First-principles data

formula	symmetry	functional	atomic volume [Å3/atom]
CsCl-type AlRh	-	r2SCAN	13.2
Co5Ir5Ru2	P3m1, no. 156	PBEsol	12.6